[transition-state theory on rev-vdW-DF2//r²SCAN+rVV10] bare tungsten(110), (cyclopentadienyl)tris(dimethylamido)hafnium adsorbed on a full inhibitor layer of butylphosphonic acid (bound by BuPO3H2 → PC4H10O3* + ½ H2; 5.4 per nm²), 1.48 nm² slab cell, gas phase at 10 Pa (remark: not checked against measurements; with estimated vibrations): base-10 logarithm of the equilibrium fractional coverage of the intact adsorbate at 250 °C, without reactions = -10.3
[transition-state theory on optB88-vdW//r²SCAN+rVV10] amorphous SiO₂ with 4.1 OH/nm², MoO2Cl2 adsorbed on a full inhibitor layer of pinacolborane (bound by HBpin + H* → BC6H12O2* + H2; 2.8 per nm²), less one molecule per cell,, 1.45 nm² slab cell, gas phase at 10 Pa (remark: not checked against measurements; one patch of a glass that a learned potential made; the slab has a lower form; with estimated vibrations): base-10 logarithm of the equilibrium fractional coverage of the intact adsorbate at 400 °C, without reactions = -7.5
[transition-state theory on optB88-vdW//r²SCAN+rVV10] bare Ru(0001), tricarbonyl(1,3-cyclohexadiene)ruthenium adsorbed on a full inhibitor layer of acetylacetone (enol) (bound by Hacac → C5H7O2* + ½ H2; 2.5 per nm²), less one molecule per cell,, 1.57 nm² cell, gas at 10 Pa (remark: not checked against measurements; with estimated vibrations): base-10 logarithm of the equilibrium fractional coverage of the intact adsorbate at 250 °C, without reactions = 0.0
[transition-state theory on ωB97M-V//r²SCAN+rVV10] amorphous Al2O3 with 7.2 OH per nm², butyl(dimethylamino)dimethylsilane adsorbed, 2.22 nm² cell, gas at 10 Pa (remark: not checked against measurements; one patch of a glass that a learned potential made; the slab has a lower form): base-10 logarithm of the equilibrium fractional coverage of the intact adsorbate at 250 °C, without reactions = -3.1
[transition-state theory on optB88-vdW//r²SCAN+rVV10] bare copper(111), bis(ethylcyclopentadienyl)ruthenium adsorbed on a full inhibitor layer of acetylacetone (enol) (bound by Hacac → C5H7O2* + ½ H2; 2.7 per nm²), 1.48 nm² slab cell, gas phase at 10 Pa (remark: not checked against measurements; with estimated vibrations): base-10 logarithm of the equilibrium fractional coverage of the intact adsorbate at 250 °C, without reactions = -6.6
[transition-state theory on HSE06-D3(BJ)//r²SCAN+rVV10] amorphous HfO₂ with 6.7 OH/nm², tetrakis(dimethylamido)hafnium adsorbed on a full inhibitor layer of iodoethane (bound by EtI → C2H5* + I*; 1.7 per nm²), 1.19 nm² slab cell, gas phase at 10 Pa (remark: not checked against measurements; crowded by its periodic images; one patch of a glass that a learned potential made; with estimated vibrations): base-10 logarithm of the equilibrium fractional coverage of the intact adsorbate at 250 °C, without reactions = -13.6
[transition-state theory on r²SCAN+rVV10] Si0.5Ge0.5(100)-(2×1), with one Cl on each dimer atom, SiH4 adsorbed, 1.22 nm² cell, gas at 10 Pa (remark: not checked against measurements; one random arrangement of the alloy): base-10 logarithm of the equilibrium fractional coverage of the intact adsorbate at 250 °C, without reactions = -8.2
[transition-state theory on optB88-vdW//r²SCAN+rVV10] clean (100)-oriented TiN surface, MoOF4 adsorbed on a full inhibitor layer of aniline (bound by aniline → C6H6N* + ½ H2; 4.5 per nm²), 1.78 nm² slab cell, gas phase at 10 Pa (remark: not checked against measurements; the adsorbed precursor is ionized, so this holds only at about one per cell; with estimated vibrations): base-10 logarithm of the equilibrium fractional coverage of the intact adsorbate at 400 °C, without reactions = -6.1
[transition-state theory on ωB97M-V//r²SCAN+rVV10] a-Si₃N₄ with 4.3 NH₂/nm² and 4.3 NH/nm², tricarbonyl(trimethylenemethane)ruthenium adsorbed on a full inhibitor layer of butylamine (bound by BuNH2 → C4H11N*; 1.7 per nm²), less one molecule per cell,, 1.16 nm² slab cell, gas phase at 10 Pa (remark: not checked against measurements; one patch of a glass that a learned potential made; the slab has a lower form; with estimated vibrations): base-10 logarithm of the equilibrium fractional coverage of the intact adsorbate at 250 °C, without reactions = -6.7